With r²SCAN+rVV10, we obtain for amorphous 59In2O3-29.1ZnO-12Ga2O3 (mol%) (remark: a learned potential made the glass) a density of 6.475 g/cm³, a Young's modulus of 109 GPa, a mean coordination of the cations of 5.22, a mean bond length of 2.105 Å and a formation energy of -1.77 eV/atom.
With r²SCAN+rVV10, we obtain for a-Ge30S45Te20Se5 (remark: a learned potential made the glass) a density of 3.601 g/cm³, a Young's modulus of 17.0 GPa, a mean coordination of 2.60, a mean bond length of 2.351 Å and a formation energy of -0.184 eV/atom.
With r²SCAN+rVV10, we obtain for amorphous Sb35As20Sn15Se30 (remark: a learned potential made the glass) a density of 5.646 g/cm³, a Young's modulus of 28.7 GPa, a mean coordination of 2.99, a mean bond length of 2.729 Å and a formation energy of -0.0763 eV/atom.
Calculations on Ni40Fe36B24 metallic glass with DFT-r2SCAN (remark: a learned potential made the glass) yield a density of 7.759 g/cm³, a mean coordination of 12.0, a mean bond length of 2.404 Å and a formation energy of -0.0443 eV/atom.
Calculations on amorphous 50PbO-50TeO2 (mol%) with r²SCAN+rVV10 (remark: a learned potential made the glass) yield a density of 6.997 g/cm³, a Young's modulus of 32.5 GPa, a mean coordination of the cations of 4.50, a mean bond length of 2.261 Å and a formation energy of -1.22 eV/atom.
Calculations on a-Ge49Sb20S31 with r²SCAN+rVV10 (remark: a learned potential made the glass) yield a density of 4.630 g/cm³, a Young's modulus of 46.8 GPa, a mean coordination of 3.23, a mean bond length of 2.499 Å and a formation energy of -0.0246 eV/atom.
Calculations on amorphous Si76Zr24 oxynitride with 25% N with r²SCAN+rVV10 (remark: a learned potential made the glass) yield a density of 3.172 g/cm³, a Young's modulus of 104 GPa, a mean coordination of the cations of 4.35, a mean bond length of 1.793 Å and a formation energy of -2.56 eV/atom.
With r²SCAN+rVV10, we obtain for amorphous 72.6HfO2-27.4Nb2O5 (mol%) (remark: a learned potential made the glass) a density of 7.068 g/cm³, a Young's modulus of 118 GPa, a mean coordination of the cations of 6.12, a mean bond length of 2.059 Å and a formation energy of -3.31 eV/atom.
Calculations on a-Ga24Ge5Se71 with r²SCAN+rVV10 (remark: a learned potential made the glass) yield a density of 4.513 g/cm³, a Young's modulus of 22.9 GPa, a mean coordination of 2.80, a mean bond length of 2.412 Å and a formation energy of -0.350 eV/atom.
With DFT-r2SCAN, we obtain for Fe36Co34B30 metallic glass (remark: a learned potential made the glass) a density of 7.577 g/cm³, a mean coordination of 12.0, a mean bond length of 2.386 Å and a formation energy of -0.0350 eV/atom.
With DFT-r2SCAN, we obtain for amorphous W51B40Ti9 (remark: a learned potential made the glass) a density of 14.00 g/cm³, a mean coordination of 11.3, a mean bond length of 2.579 Å and a formation energy of -0.0636 eV/atom.
With r²SCAN+rVV10, we obtain for amorphous Bi31Nb30Ti28Hf11 oxide (remark: a learned potential made the glass) a density of 6.430 g/cm³, a Young's modulus of 87.7 GPa, a mean coordination of the cations of 5.88, a mean bond length of 2.108 Å and a formation energy of -2.71 eV/atom.
With r²SCAN+rVV10, we obtain for amorphous 59.6ZrO2-17Bi2O3-23.4TiO2 (mol%) (remark: a learned potential made the glass) a density of 6.211 g/cm³, a Young's modulus of 101 GPa, a mean coordination of the cations of 5.94, a mean bond length of 2.138 Å and a formation energy of -2.99 eV/atom.
With a learned potential, we obtain for amorphous 35.7Al2O3-31.7Y2O3-23.8SiO2-8.8Ta2O5 (mol%) a density of 4.385 g/cm³, a number density of 77.00 atoms/nm³ and a mean coordination of the cations of 5.279.
With r²SCAN+rVV10, we obtain for a-Si0.59La0.21B0.15Zr0.05O0.91N0.607 (remark: a learned potential made the glass) a density of 3.734 g/cm³, a Young's modulus of 95.9 GPa, a mean coordination of the cations of 4.52, a mean bond length of 1.963 Å and a formation energy of -2.33 eV/atom.
With r²SCAN+rVV10, we obtain for a-As9Ge6Se72S13 (remark: a learned potential made the glass) a density of 3.987 g/cm³, a Young's modulus of 12.5 GPa, a mean coordination of 2.21, a mean bond length of 2.347 Å and a formation energy of 0.00914 eV/atom.
With r²SCAN+rVV10, we obtain for amorphous 62.6Ta2O5-37.4TiO2 (mol%) (remark: a learned potential made the glass) a density of 6.891 g/cm³, a Young's modulus of 97.3 GPa, a mean coordination of the cations of 5.66, a mean bond length of 1.952 Å and a formation energy of -3.08 eV/atom.
With r²SCAN+rVV10, we obtain for amorphous Si50B44P6 oxide (remark: a learned potential made the glass) a density of 2.084 g/cm³, a Young's modulus of 40.7 GPa, a mean coordination of the cations of 3.56, a mean bond length of 1.522 Å and a formation energy of -2.74 eV/atom.
Calculations on a-SiO1.505N0.33 with r²SCAN+rVV10 (remark: a learned potential made the glass) yield a density of 2.419 g/cm³, a Young's modulus of 97.5 GPa, a mean coordination of the cations of 3.98, a mean bond length of 1.648 Å and a formation energy of -2.54 eV/atom.
With r²SCAN+rVV10, we obtain for amorphous 67In2O3-33Al2O3 (mol%) (remark: a learned potential made the glass) a density of 5.798 g/cm³, a Young's modulus of 114 GPa, a mean coordination of the cations of 5.23, a mean bond length of 2.051 Å and a formation energy of -2.24 eV/atom.
With r²SCAN+rVV10, we obtain for amorphous 41.7Ta2O5-25Bi2O3-33.3TiO2 (mol%) (remark: a learned potential made the glass) a density of 7.528 g/cm³, a Young's modulus of 79.4 GPa, a mean coordination of the cations of 5.69, a mean bond length of 2.070 Å and a formation energy of -2.69 eV/atom.
Calculations on amorphous Ti71Al20Nb9 oxide with r²SCAN+rVV10 (remark: a learned potential made the glass) yield a density of 3.919 g/cm³, a Young's modulus of 132 GPa, a mean coordination of the cations of 5.51, a mean bond length of 1.925 Å and a formation energy of -3.23 eV/atom.
Calculations on Fe64P24Ti12 metallic glass with DFT-r2SCAN (remark: a learned potential made the glass) yield a density of 6.540 g/cm³, a mean coordination of 12.0, a mean bond length of 2.593 Å and a formation energy of -0.284 eV/atom.
With a learned potential, we obtain for amorphous 55.4MgO-23.6Al2O3-11.5Ta2O5-9.5SiO2 (mol%) a density of 4.173 g/cm³, a number density of 82.50 atoms/nm³ and a mean coordination of the cations of 4.804.
Calculations on a-Ge25Ga11Si5Se59 with r²SCAN+rVV10 (remark: a learned potential made the glass) yield a density of 4.475 g/cm³, a Young's modulus of 25.9 GPa, a mean coordination of 2.90, a mean bond length of 2.427 Å and a formation energy of -0.318 eV/atom.
With r²SCAN+rVV10, we obtain for a-Al0.59Si0.41O0.766N0.626 (remark: a learned potential made the glass) a density of 3.001 g/cm³, a Young's modulus of 176 GPa, a mean coordination of the cations of 4.20, a mean bond length of 1.792 Å and a formation energy of -2.18 eV/atom.
With r²SCAN+rVV10, we obtain for amorphous La50Ti42Zr8 oxide (remark: a learned potential made the glass) a density of 5.346 g/cm³, a Young's modulus of 97.7 GPa, a mean coordination of the cations of 6.51, a mean bond length of 2.283 Å and a formation energy of -3.62 eV/atom.
Calculations on a-Ge40Ga14S46 with a learned potential yield a density of 3.728 g/cm³, a number density of 41.92 atoms/nm³ and a mean coordination of 3.186.
With r²SCAN+rVV10, we obtain for amorphous Sb40Ge20Sn10Se30 (remark: a learned potential made the glass) a density of 5.658 g/cm³, a Young's modulus of 34.0 GPa, a mean coordination of 3.12, a mean bond length of 2.719 Å and a formation energy of -0.0399 eV/atom.
Calculations on amorphous Fe63B24Nb13 with DFT-r2SCAN (remark: a learned potential made the glass) yield a density of 7.463 g/cm³, a mean bond length of 2.499 Å and a formation energy of -0.00825 eV/atom.
With r²SCAN+rVV10, we obtain for a-Ge20Te50Se25S5 (remark: a learned potential made the glass) a density of 4.965 g/cm³, a Young's modulus of 19.0 GPa, a mean coordination of 2.47, a mean bond length of 2.564 Å and a formation energy of -0.0407 eV/atom.
With DFT-r2SCAN, we obtain for Fe54B20Co18Ta8 metallic glass (remark: a learned potential made the glass) a density of 8.759 g/cm³, a mean coordination of 12.1, a mean bond length of 2.483 Å and a formation energy of 0.0230 eV/atom.